Simulation summary

Substitutional sodium on the lithium site in trigonal CuLi2As (P-3m1, No. 164) (1 in 36) was studied in HSE, where its substitution energy equals 0.79 eV.
Within rVV10, monoclinic ordered In0.25Al0.375Ga0.375Te0.5S0.5 (Cm, No. 8) is found to have a volume of 28.0 Å³ per atom.
Within BEEF-vdW, monoclinic HfSTe (P2/m, No. 10) is found to have a ΔH_f of -1.20 eV atom⁻¹.
Within GGA-PBEsol, the (110) face of tetragonal ordered Mg0.5Zn2.5Hf2 (P4/mmm, No. 123) (6.9 Å film) is found to have a density of states within about 0.2 eV of the Fermi energy of 0.858 states/eV per atom.
Within HSE, the (010) surface of Sc5HfZn6 (Cmmm) (14.0 Å film) is found to have a density of states within about 0.2 eV of the Fermi energy of 0.722 states/eV per atom.
The (0001) face of hexagonal Au3V (P6_3/mmc, No. 194) (6.9 Å film) was studied in GGA-PBEsol (remark: not the ground state), where its work function equals 4.80 eV.
Within GGA-PBEsol, Sc2Hf2Co3 (R-3m) is found to have a volume of 16.5 Å³ per atom.
Substitutional hafnium on the zirconium site in tetragonal Pt2IrZr (P4/mmm, No. 123) (1 in 8) was studied in optB88-vdW (remark: doubtful: it includes the strain energy of another functional's geometry), where its substitution energy equals -0.18 eV.